Calculated properties

According to LAK + Boltzmann transport with a constant mean free path, Ga5Ni in I4/mcm (DFT-r2SCAN optimised crystal structure) (remark: the same calculation in r2SCAN missed its lab check; the mean Hall coefficient's sign depends on the scattering that is assumed; so anisotropic that a polycrystal's value can lie far from the mean) has a normal Hall coefficient at 295 K (low field along a, negative for n-type conduction) of -0.323 ×10⁻¹⁰ m³/C, a low-field ordinary Hall coefficient RH at 295 K for B ∥ c of -7.09 ×10⁻¹⁰ m³/C and an ordinary Hall effect (OHE) coefficient averaged over orientations at 295 K (weak field, negative for electrons) of -2.58 ×10⁻¹⁰ m³/C.